First-principles data

* w-AlN, titanium replacing aluminum complexed with zirconium replacing aluminum (Ti_Al–Zr_Al), charge +1, spin 1/2, about Cs symmetry, nucleus: Al with 4 N at 1.88 to 1.93 Å, 3.0 Å from the atom with the most spin: HSE06 (remark: the isotropic part lacks core polarization) ²⁷Al isotropic hyperfine coupling constant 22.7 MHz, ²⁷Al dipolar hyperfine coupling b (A∥ = a_iso + 2b) 1.07 MHz
* alpha-Al2O3 [R-3c], Mn on Al's site, charge -1, spin 5/2, about C3 symmetry, nucleus: Al with 6 O at 1.83 to 2.02 Å, 2.82 Å from the atom with the most spin, mean of 3 alike: DD-PBE0 on HSE06 geometries (remark: the isotropic part lacks core polarization) ²⁷Al isotropic hyperfine coupling constant -0.12 MHz, ²⁷Al dipolar hyperfine coupling b (A∥ = a_iso + 2b) 0.83 MHz